DFT results

According to PBEsol, ordered Ga₀.₅Al₀.₅N [P3m1] (+1.5% biaxial strain parallel to (0001), zero out-of-plane strain) has a theoretical smallest direct gap of 2.464 eV.